First-principles data

monoclinic HfO2, Ta replacing Hf neighboring C replacing O, charge +3, on the O site with 3 Hf at 2.04 to 2.14 Å, atom: C with 2 O at 1.52 Å, 1 Ta at 2.03 Å and 2 Hf at 2.37 to 2.80 Å, part of the defect; r2SCAN; ground-state Bader charge of C: 0.03 e
α-cristobalite SiO2(101) slab terminated by 2.4 Me3SiO and 2.4 OH groups per nm² of surface, C atom (in a molecule with no bond to the surface; bonded to 3 H and O) of intact adsorbed Hf(MeCp)2Me(OMe), coverage 0.61 × 10¹⁴ cm⁻²; r²SCAN on r²SCAN+rVV10 geometries (remark: one of several forms of this termination); Bader charge on C in the ground state: 0.56 e; q_Bader(C) with the core hole (hole charge included): -0.54 e; increase in the adsorbate's Bader electron population with the core hole (an overestimate of the charge transfer): 0.06